| crystal | symmetry | system | functional | remark | result |
|---|---|---|---|---|---|
| Sr2SmSbO6 | P21/c | O vacancy, site 4e at 0.18 0.03 0.27 | r2SCAN with HSE06 band edges | further charges may be stable | N_unpaired (q = +2) 0.00; N_unpaired (q = +1) 1; N_unpaired (q = 0) 0.00 |
| Ge4Se3S | P-1 | Ti on Ge's site, site 2i at 0.24 0.62 0.62 | r2SCAN+rVV10 with HSE06 band edges | - | N_unpaired (q = +1) 1; N_unpaired (q = 0) 2; N_unpaired (q = -1) 3 |
| Ca5Ga2Sb6 | Pbam | Ge on Sb's site, site 4h at 0.02 0.4 0.5 | r2SCAN+rVV10 with HSE06 band edges | further charges may be stable | N_unpaired (q = 0) 1; N_unpaired (q = -1) 0.00 |
| MgScGaO4 | Imma | Mg on Sc's site | r2SCAN with HSE06 band edges | further charges may be stable | N_unpaired (q = 0) 1; N_unpaired (q = -1) 0.00 |
| monoclinic CdPSbSn | Cc, #9 | Sb vacancy | r2SCAN+rVV10 with HSE06 band edges | further charges may be stable | N_unpaired (q = 0) 1; N_unpaired (q = -1) 0.00 |
| monoclinic O6RhSbSr2 | P2_1/c, #14 | O vacancy, on the 4e position, fractional coordinates 0.25, 0.72, 0.46 | r2SCAN with HSE06 band edges | further charges may be stable | N_unpaired (q = 0) 0.00; N_unpaired (q = -1) 1 |
| orthorhombic Mo2O11P2 | Pnma, #62 | F substitutional on O, 4c (0.05, 0.25, 0.08) | r2SCAN with HSE06 band edges | - | N_unpaired (q = +1) 0.00; N_unpaired (q = 0) 1 |
| orthorhombic Mg2O4Si | Cmc2_1, #36 | Mg on the Si site | r2SCAN with HSE06 band edges | further charges may be stable | N_unpaired (q = -1) 1; N_unpaired (q = -2) 0.00 |
| hexagonal CuLa3Se7Sn | P6_3, #173 | Co substitutional on Sn | r2SCAN+rVV10 with HSE06 band edges | - | N_unpaired (q = +1) 0.00; N_unpaired (q = -1) 4; N_unpaired (q = -2) 3 |
| monoclinic AlIn3N4 | Cm, #8 | In vacancy, Wyckoff site 2a, x = 0.24, y = 0, z = 0.91 | r2SCAN with HSE06 band edges | further charges may be stable | N_unpaired (q = +3) 0.00; N_unpaired (q = +2) 1; N_unpaired (q = +1) 0.00; N_unpaired (q = 0) 1 |
| defect chalcopyrite Al2HgSe4 | - | N substitutional on Se | r2SCAN with HSE06 band edges | further charges may be stable | N_unpaired (q = 0) 1; N_unpaired (q = -1) 0.00 |
| monoclinic GeO6Te2 | P2_1/c, #14 | O self-interstitial | r2SCAN with HSE06 band edges | further charges may be stable | N_unpaired (q = +1) 1; N_unpaired (q = 0) 0.00; N_unpaired (q = -2) 0.00 |
| rhombohedral Ag2O11Ta4 | R-3c, #167 | Ni substitutional on Ta, at (0, 0, 0) on the 6b Wyckoff position | r2SCAN with HSE06 band edges | - | N_unpaired (q = +1) 0.00; N_unpaired (q = 0) 1; N_unpaired (q = -1) 0.00; N_unpaired (q = -2) 1; N_unpaired (q = -3) 2 |
| rhombohedral Ag3SSe3V | R3m, #160 | F substitutional on Se | r2SCAN+rVV10 with HSE06 band edges | - | N_unpaired (q = +1) 0.00; N_unpaired (q = 0) 1 |
| monoclinic Cu2MgS3SeSi | Cm, #8 | Mg vacancy | r2SCAN with HSE06 band edges | - | N_unpaired (q = -1) 1; N_unpaired (q = -2) 0.00 |
| monoclinic Ge3Mg2O8 | C2/m, #12 | Al substitutional on Mg | r2SCAN with HSE06 band edges | further charges may be stable | N_unpaired (q = +1) 0.00; N_unpaired (q = 0) 1 |
| Be2SeS | I-42d | P on S's site | r2SCAN with HSE06 band edges | - | N_unpaired (q = +1) 0.00; N_unpaired (q = 0) 1; N_unpaired (q = -1) 0.00 |
| rhombohedral SSe3Zn4 | R3m, #160 | Se self-interstitial | r2SCAN with HSE06 band edges | - | N_unpaired (q = +1) 1; N_unpaired (q = 0) 0.00; N_unpaired (q = -2) 0.00 |
| monoclinic B2O6TiZn | P2_1/c, #14 | Be substitutional on B | r2SCAN with HSE06 band edges | - | N_unpaired (q = +1) 0.00; N_unpaired (q = 0) 1; N_unpaired (q = -1) 0.00 |
| triclinic BaF12Sb2 | P-1, #2 | H interstitial | r2SCAN+rVV10 with HSE06 band edges | - | N_unpaired (q = +1) 0.00; N_unpaired (q = 0) 1; N_unpaired (q = -1) 0.00 |
| MgHgO2 | R-3m | Hg on Mg's site | r2SCAN with HSE06 band edges | - | N_unpaired (q = +2) 2; N_unpaired (q = +1) 1; N_unpaired (q = 0) 0.00 |
| tetragonal O8SiZr3 | I-42m, #121 | Si on the Zr site, Wyckoff 4d, x = 0, y = 0.5, z = 0.25 | r2SCAN with HSE06 band edges | - | N_unpaired (q = +4) 0.00; N_unpaired (q = +3) 1; N_unpaired (q = +2) 0.00; N_unpaired (q = 0) 0.00 |
| trigonal BaO6Ta2 | P-31m, #162 | Ba vacancy | r2SCAN with HSE06 band edges | - | N_unpaired (q = +4) 0.00; N_unpaired (q = +3) 1; N_unpaired (q = +2) 0.00; N_unpaired (q = -1) 1; N_unpaired (q = -2) 0.00 |
| α-Bi2Mo3O12 | - | Mn substitutional on Mo, on the 4e position, fractional coordinates 0.26, 0.13, 0.8 | r2SCAN with HSE06 band edges | - | N_unpaired (q = +1) 0.00; N_unpaired (q = 0) 1; N_unpaired (q = -1) 2; N_unpaired (q = -2) 3; N_unpaired (q = -3) 4 |